Computed values

[r²SCAN+rVV10] Ge(111) with a single hydrogen atom chemisorbed on each first-layer germanium atom, etch step (*Ge)SiH(OH)2 → *GeH + Si(OH)2(g) (Si(OH)2 leaving), 1.25 nm² slab model: zero-point energy correction to ΔE_rxn, products separated = -0.08 eV